Calculations on Mo(C6H6)2 on clean Mo(110) (molecularly adsorbed at 0.89 per nm²) with r2SCAN+rVV10 (remark: partly dissociated, with a bond stretched by over 18%; at best metastable, as a reacted form is lower in r2SCAN+rVV10) yield a shortest bond from adsorbate Mo to surface Mo of 2.79 Å, a shortest bond from adsorbate C to surface Mo of 2.15 Å, a shortest bond from adsorbate H to surface Mo of 1.88 Å, a largest change in Mo-C bond length on adsorption of 1.151 Å, a largest change in C-H bond length on adsorption of 0.159 Å and a largest change in C-C bond length on adsorption of 0.081 Å.